First-principles data

## β-Si3N4(0001) with 6.0 NH2 and 6.0 NH per nm², reaction N-H* + SiMe2Cl2 → N-SiMe2Cl* + HCl (first ligand exchange), 1.50 nm² cell
transition-state theory on rev-vdW-DF2//r²SCAN+rVV10 results
remark: r2SCAN+rVV10 missed its lab check on barriers
log10(k_f/s⁻¹) at 300 °C starting from the adsorbed pre-reaction complex: 5.3
log10(k_f/s⁻¹) at 400 °C starting from the adsorbed pre-reaction complex: 6.2

## OH-terminated α-cristobalite SiO₂(101) with 4.9 OH nm⁻² as single silanols, reaction O-Si(SiCl3)(OH)2* + H2O → O-Si(OH)3* + SiHCl3 (co-reactant's ligand exchange; following O-H* + Si2Cl6 → O-Si(SiCl3)Cl2* + HCl and then O-Si(SiCl3)Cl2* + H2O → O-Si(SiCl3)Cl(OH)* + HCl and then O-Si(SiCl3)Cl(OH)* + H2O → O-Si(SiCl3)(OH)2* + HCl; the grafted Si is bonded to one O of the surface; SiCl3 = trichlorosilyl), A_cell = 1.63 nm²
transition-state theory on rev-vdW-DF2//r²SCAN+rVV10 results
remark: r2SCAN+rVV10 missed its lab check on barriers; a higher saddle may lie on the way
log10(k_f/s⁻¹) at 300 °C starting from the adsorbed pre-reaction complex: 2.2
log10(k_f/s⁻¹) at 400 °C starting from the adsorbed pre-reaction complex: 3.6

## otherwise adsorbate-free Si(001)-(2×1), reaction AsH* → As* + H* (decomposition of an adsorbed fragment; the group's H moves to a surface Si atom that is two bonds from its site) bridging the two atoms of one dimer (Si and Si), in-plane supercell area 2.36 nm²
transition-state theory on rev-vdW-DF2//r²SCAN+rVV10 results
remark: r2SCAN+rVV10 missed its lab check on barriers; a spin crossing wasn't calculated; the path was followed in a higher electronic state
lg(k/s⁻¹) at 400 °C: 8.7
lg(k/s⁻¹) at 600 °C: 9.6
lg(k/s⁻¹) at 800 °C: 10.2
lg(k/s⁻¹) at 1000 °C: 10.6

## chlorinated monoclinic HfO₂(-111) holding 2.3 terminal Cl atoms and 6.9 bridging Cl atoms per nm², etch step *HfCl2 + *O + HF(g) + HF(g) → *HfCl2-F + *O-H + HF(g), where F is shared with Hf (HF splitting its H-F bond over HfCl2 and O, with a second HF as the proton's relay), at a site where one Hf atom starts bonded to O at 1.98, O at 2.03, O at 2.06, O at 2.17, O at 2.31, Cl at 2.42, Cl at 2.73 Å, 1.31 nm² cell
transition-state theory on HSE06-D3(BJ)//r²SCAN+rVV10 results
remark: not checked against measurements; a higher saddle may lie on the way; includes the strain of a crowded layer
log10 of the rate coefficient in s⁻¹ for crossing the activation barrier from the adsorbed state, 25 °C: -13.4
log10 of the rate coefficient in s⁻¹ for crossing the activation barrier from the adsorbed state, 250 °C: -3.3
log10 of the rate coefficient in s⁻¹ for crossing the activation barrier from the adsorbed state, 600 °C: 2.1

## Ge(111), with one H on each top Ge atom, etch step (*Ge)GeH2Cl + HF(g) + H2O(g) → *GeH + GeH2ClF(g) + H2O(g) (HF breaking the last Ge-Ge back bond, with H2O as the proton's relay), 1.25 nm² cell
transition-state theory on RPBE//r²SCAN+rVV10 results
remark: r2SCAN+rVV10 missed its lab check on barriers; a barrierless path may exist
log₁₀[k(25 °C)/s⁻¹] for reaction from the adsorbed complex: -15.3
log₁₀[k(250 °C)/s⁻¹] for reaction from the adsorbed complex: -4.2
log₁₀[k(600 °C)/s⁻¹] for reaction from the adsorbed complex: 1.6

## AlN(10-10) with every surface Al capped by one NH₂ and every surface N by one H, reaction N-H* + Si2Cl6 → N-Si(SiCl3)Cl2* + HCl (first ligand exchange; SiCl3 = trichlorosilyl), A_cell = 0.93 nm²
transition-state theory on rev-vdW-DF2//r²SCAN+rVV10 results
remark: r2SCAN+rVV10 missed its lab check on barriers; the products lie above the transition state; the saddle may be that of another motion
log10(k_f/s⁻¹) at 100 °C starting from the adsorbed pre-reaction complex: 8.0
log10(k_f/s⁻¹) at 200 °C starting from the adsorbed pre-reaction complex: 9.0
log10(k_f/s⁻¹) at 300 °C starting from the adsorbed pre-reaction complex: 9.7
log10(k_f/s⁻¹) at 400 °C starting from the adsorbed pre-reaction complex: 10.2

## otherwise bare Si₀.₅Ge₀.₅(001)-2×1 surface, biaxially strained by −2.0% to match the in-plane lattice of Si, reaction CH2* → CH* + H* (decomposition of an adsorbed fragment; the group's H moves to a surface Ge atom that is bonded to its site) bridging neighbouring atoms of two dimers in one row (Si and Si), in-plane supercell area 2.36 nm²
transition-state theory on rev-vdW-DF2//r²SCAN+rVV10 results
remark: r2SCAN+rVV10 missed its lab check on barriers; a state with two lone dangling bonds may have a lower, spin-polarized form; one random arrangement of the alloy; other bonds change too; the path was followed in a higher electronic state
lg(k/s⁻¹) at 400 °C: 0.1
lg(k/s⁻¹) at 600 °C: 3.2
lg(k/s⁻¹) at 800 °C: 5.2
lg(k/s⁻¹) at 1000 °C: 6.5

## hydroxylated rutile SnO₂(110) with 4.7 terminal OH and 4.7 bridging OH per nm², reaction O-H* + SnCl2 → O-SnCl* + HCl (first ligand exchange), in-plane supercell area 1.29 nm²
transition-state theory on HSE06-D3(BJ)//r²SCAN+rVV10 results
remark: r2SCAN+rVV10 missed its lab check on barriers; a lower path may exist; other bonds change too; sensitive to the slab's thickness; the products lie above the transition state
lg(k/s⁻¹), adsorbed state → TS, at 100 °C: 1.0
lg(k/s⁻¹), adsorbed state → TS, at 200 °C: 3.5
lg(k/s⁻¹), adsorbed state → TS, at 300 °C: 5.2
lg(k/s⁻¹), adsorbed state → TS, at 400 °C: 6.3